Q: What does HSE06 ΔSCF on r2SCAN geometries give for an O atom (neighbours Zn at 1.93 Å (which has 4 O), Zn at 1.94 Å (4 O), In at 2.08 Å (5 O), In at 2.37 Å (6 O)) in amorphous In-Ga-Zn oxide (In:Ga:Zn = 4:1:1) (defect-free, quenched sample 1) (remark: not checked against measurements; a learned potential made the glass)?
A: The core-level O 1s binding-energy shift (relative to its element's mean in the defect-free film) is 0.17 eV.

Task: estimate the HSE06 ΔSCF on r2SCAN geometries result for an O atom (neighbours Ga at 1.78 Å (which has 4 O), Zn at 2.02 Å (4 O), In at 2.18 Å (5 O); 2.22 Å from the defect) at an O vacancy (charge +2; the missing O was bonded to 2 In and 1 Ga; nearest metals In at 2.5 Å, In at 2.6 Å, Ga at 2.6 Å, Ga at 3.2 Å and Zn at 3.2 Å) in melt-quenched amorphous InGaZnO4 (quench rate 3 K/ps) (remark: not checked against measurements; a learned potential made the glass; without the cell's charged background, about 0.2 eV higher per unit of positive charge).
Answer: core-level O 1s binding-energy shift (relative to its element's mean in the defect-free film) -0.39 eV

Task: estimate the HSE06 ΔSCF on r2SCAN geometries result for Sn on Zn's site next to a vacancy of O in wurtzite ZnO (P63mc) (charge +2, atom: O with 3 Zn at 2.03 to 2.04 Å and 1 Sn at 2.06 Å, 2.1 Å from the defect) (remark: such values missed their lab check).
Answer: core-level O 1s binding-energy shift (relative to the perfect crystal) 1.22 eV

Task: estimate the LAK ΔSCF on r2SCAN geometries result for an O atom (neighbours In at 2.08 Å (which has 5 O), In at 2.16 Å (6 O), In at 2.19 Å (6 O); 2.93 Å from the defect) at an O vacancy holding one H (charge -1; as H on metal; the missing O was bonded to 1 In and 2 Ga; nearest metals Ga at 1.8 Å, In at 2.1 Å, Ga at 2.7 Å, In at 3.2 Å and Zn at 3.3 Å) in amorphous In-Ga-Zn oxide (In:Ga:Zn = 2:1:1) (remark: not checked against measurements; a learned potential made the glass; it may ionize in a larger cell; metals trap two of the electrons, and in HSE06 such forms are almost never as stable as charge +1; includes a lasting rearrangement of the glass; without the cell's charged background, about 0.2 eV higher per unit of positive charge).
Answer: core-level O 1s binding-energy shift (relative to its element's mean in the defect-free film) -0.88 eV

Task: estimate the HSE06 ΔSCF on r2SCAN geometries result for an O atom (of a hydroxyl; neighbours Ga at 1.96 Å (which has 5 O), In at 2.37 Å (5 O), In at 2.40 Å (6 O); H at 0.976 Å; 0.98 Å from the defect) at interstitial H (charge +1; as a hydroxyl; nearest metals Ga at 2.4 Å, In at 2.6 Å, In at 2.7 Å, In at 3.0 Å and Ga at 3.3 Å) in a-In–Ga–Zn–O with cation ratio In:Ga:Zn = 2:2:1 (remark: a learned potential made the glass; includes a lasting rearrangement of the glass; without the cell's charged background, about 0.2 eV higher per unit of positive charge).
Answer: core-level O 1s binding-energy shift (relative to its element's mean in the defect-free film) 1.86 eV

Q: What does PBEsol ΔSCF on HSE06 geometries give for an O atom (bonded to 2 Si at 1.69 to 1.70 Å and 1 Hf at 2.32 Å; 6.4 Å from the defect's centre; 0.6 Å into the amorphous SiO2 from the interface) at interstitial H (charge +1; 0.4 Å into the amorphous SiO2 from the interface) in a stack of HfO2 (monoclinic, (001) orientation) on SiO2 (amorphous) (remark: atoms' shifts narrowly missed their lab check; one small model of the interface)?
A: The core-level O 1s binding-energy shift (relative to the same atom without the defect) is 0.18 eV, the initial-state part of the O 1s shift (relative to the same atom without the defect) is 0.18 eV and the final-state (screening) part of the O 1s shift (relative to the same atom without the defect) is 0.00 eV.

Q: What does PBEsol ΔSCF on r2SCAN geometries give for Na_Al in alpha-alumina (R-3c) (charge -2, atom: O with 3 Al at 1.77 to 1.87 Å and 1 Na at 2.04 Å, 2.0 Å from the defect) (remark: such values missed their lab check)?
A: The core-level O 1s binding-energy shift (relative to the perfect crystal) is -1.70 eV.

Task: estimate the HSE06 ΔSCF on r2SCAN geometries result for B_i in baddeleyite-type hafnium oxide (charge +3, atom: O with 1 B at 1.43 Å and 3 Hf at 2.18 to 2.32 Å, 1.4 Å from the defect) (remark: such values missed their lab check).
Answer: core-level O 1s binding-energy shift (relative to the same site in the perfect crystal) 2.29 eV and core-level O 1s binding-energy shift (relative to the mean over O's sites in the perfect crystal) 2.03 eV